With binary-encounter-Bethe (BEB) theory on Hartree-Fock orbitals with an ωB97M-V threshold, we obtain for gaseous PtCl (name: platinum monochloride) (remark: not checked against measurements; Hartree-Fock's electronic state may differ from DFT's) an electron-impact ionization rate coefficient (Maxwellian electrons, kT = 2 eV) of 3.7e-16 m³/s, an electron-impact ionization rate coefficient (Maxwellian electrons, kT = 3 eV) of 2.8e-15 m³/s, an electron-impact ionization rate coefficient (Maxwellian electrons, kT = 5 eV) of 1.7e-14 m³/s and an electron-impact ionization rate coefficient (Maxwellian electrons, kT = 10 eV) of 7.8e-14 m³/s.